Computed values

## LaBiAl2O6 (P-3m1)
MACE-MPA-0 (machine-learned potential) results
lowest optical phonon frequency at Γ (imaginary shown as negative): 66.83 cm-1

## GdBi2O4Cl (P4/mmm, no. 123), -2% biaxial strain in the (001) plane
HSE06 hybrid DFT results
lowest optical phonon frequency at Γ (imaginary shown as negative): 59.85 cm-1

## SrFe2O4 (Imma, no. 74)
DFT (PBEsol) results
lowest optical phonon frequency at Γ (imaginary shown as negative): -189.3 cm-1

## Sc3Au4 (I4/mmm)
DFT (PBEsol) results
lowest optical phonon frequency at Γ (imaginary shown as negative): 58.27 cm-1

## Nb4SnC3 (P63/mmc, no. 194)
PET-OMAD-S (machine-learned potential) results
lowest optical phonon frequency at Γ (imaginary shown as negative): 43.51 cm-1

## Fe3PtNi4 (C2/m, no. 12)
DFT (PBEsol) results
lowest optical phonon frequency at Γ (imaginary shown as negative): 120.0 cm-1

## Ta2RhPt (Cmmm)
MACE-MPA-0 (machine-learned potential) results
lowest optical phonon frequency at Γ (imaginary shown as negative): 63.75 cm-1

## Pb2ScO3F (P4/nmm, no. 129)
DFT (PBEsol) results
lowest optical phonon frequency at Γ (imaginary shown as negative): -110.1 cm-1

## Re3Si (Pm-3n, no. 223)
MACE-MPA-0 (machine-learned potential) results
lowest optical phonon frequency at Γ (imaginary shown as negative): -72.07 cm-1

## C5H8N4O4 (Cc)
rVV10 results
lowest optical phonon frequency at Γ (imaginary shown as negative): 61.56 cm-1

## Ga4BP5 (I-4m2, no. 119)
GFN1-xTB (tight binding) results
lowest optical phonon frequency at Γ (imaginary shown as negative): 66.89 cm-1

## MnPtNi2 (P4/mmm)
DFT (PBEsol) results
lowest optical phonon frequency at Γ (imaginary shown as negative): 161.2 cm-1

## Fe5Ir (P4/mmm, no. 123)
MACE-MPA-0 (machine-learned potential) results
lowest optical phonon frequency at Γ (imaginary shown as negative): 107.7 cm-1

## Co2CuAl4 (I4/mmm, no. 139)
PET-OMat-S (machine-learned potential) results
lowest optical phonon frequency at Γ (imaginary shown as negative): 65.19 cm-1

## Ti5Ag3Ga2 (P3m1)
PET-OMat-S (machine-learned potential) results
lowest optical phonon frequency at Γ (imaginary shown as negative): 29.34 cm-1

## filled β-cristobalite-type CsTaN2
DFT-LDA results
lowest optical phonon frequency at Γ (imaginary shown as negative): -132.4 cm-1
strong-absorption onset (α = 10 μm⁻¹): 2.355 eV
spectral reflectance at 589 nm: 28.32 %
589 nm refractive index: 3.274
extinction coefficient k at 589 nm: 0.049
193 nm refractive index: 2.365

## LaCu2BiO2Se2 (Cmm2, no. 35)
SevenNet-0 (machine-learned potential) results
lowest optical phonon frequency at Γ (imaginary shown as negative): 39.63 cm-1

## Cu3VS3Te (R3m, no. 160)
DFT (PBEsol) results
lowest optical phonon frequency at Γ (imaginary shown as negative): 81.24 cm-1

## Ta2MnPt9 (P4/mmm, no. 123)
DFT (PBEsol) results
lowest optical phonon frequency at Γ (imaginary shown as negative): 64.01 cm-1

## Ir6Ge2Si (P-62m, no. 189)
r2SCAN meta-GGA results
lowest optical phonon frequency at Γ (imaginary shown as negative): 29.72 cm-1

## KSrBi (P4/nmm, no. 129)
DFT-LDA results
lowest optical phonon frequency at Γ (imaginary shown as negative): 31.17 cm-1
strong-absorption onset (α = 10 μm⁻¹): 1.593 eV
spectral reflectance at 589 nm: 36.84 %
589 nm refractive index: 3.679
extinction coefficient k at 589 nm: 1.187
193 nm refractive index: 0.664

## PbZnSn2SeS3 (Cm, no. 8)
PET-OMat-S (machine-learned potential) results
remark: doubtful: it relaxed to a cell whose proportions differ from the given one's by over 8%
lowest optical phonon frequency at Γ (imaginary shown as negative): 34.54 cm-1

## V2GaC (R-3m, no. 166)
HSE06 hybrid DFT results
lowest optical phonon frequency at Γ (imaginary shown as negative): 129.8 cm-1

## Cl (chlorine) (Cmce, no. 64), at 1.5 GPa
vdW-DF-cx results
lowest optical phonon frequency at Γ (imaginary shown as negative): 18.76 cm-1